Computed values

Task: estimate the r2SCAN result for MgScN in P4/nmm.
Answer: density 3.06 g/cm3, decomposition energy ΔE_d (compound minus competing phases) 19 meV/atom, cohesive energy 4.94 eV atom⁻¹ and Fermi-level density of states 0.17 per eV per atom

Task: estimate the r²SCAN+rVV10 result for La3MoAs5 in P63/mcm.
Answer: density 7.14 g/cm3, decomposition energy ΔE_d (compound minus competing phases) 95 meV/atom, cohesive energy 5.00 eV atom⁻¹ and Fermi-level density of states 0.61 per eV per atom

Task: estimate the r2SCAN result for ScHfPt6 in P4/mmm.
Answer: density 18.19 g/cm3, decomposition energy ΔE_d (compound minus competing phases) -4 meV/atom, cohesive energy 6.71 eV atom⁻¹ and Fermi-level density of states 0.43 per eV per atom

Task: estimate the r2SCAN result for Nb2WO8 in Cm.
Answer: density 5.37 g/cm3, decomposition energy ΔE_d (compound minus competing phases) 12 meV/atom and cohesive energy 6.63 eV atom⁻¹